HSE06 gives K4CuCl5 (potassium copper chloride) (R3m) a calculated direct band gap of 3.175 eV.
PBE0 gives Na3AsS4 (Pmn21) a calculated direct band gap of 4.229 eV.
LDA gives Ga6TeSe2S3 (P3m1) (remark: doubtful: the gap is so narrow that the bands may be crossed or inverted) a calculated direct band gap of 0.032 eV.
RS-DDH gives WMg4Te3O16 (C2) (-2% biaxial strain parallel to (001)) a calculated direct band gap of 5.121 eV.
HSE06 gives Yb2O2S (P-3m1) (at p = 3 GPa) (remark: 4f levels left out) a calculated direct band gap of 4.304 eV and an orientationally averaged effective hole mass (harmonic average) of 0.814 m0.
r2SCAN gives LaScAl2O6 (lanthanum scandium aluminum oxide) (P4/mmm) (+1.5% shear, axes [100] and [001]) a calculated direct band gap of 2.601 eV.
BLYP gives Y4In3BN8 (P3m1) (at p = 10 GPa) a calculated direct band gap of 0.687 eV.
DD-r2SCANH gives ordered In0.5Ga0.5F3 (R-3) a calculated direct band gap of 10.25 eV.
revM11 predicts that Te2Se (P63mc) has a calculated direct band gap of 4.381 eV.
r2SCAN predicts that BeIn2SiN4 (I-42m) has a calculated direct band gap of 1.751 eV.
TASK gives UBa2Na2O2S4 (P-1) a calculated direct band gap of 1.842 eV.
HSE06 predicts that In7Te10 (indium telluride) (R32) has a calculated direct band gap of 1.779 eV.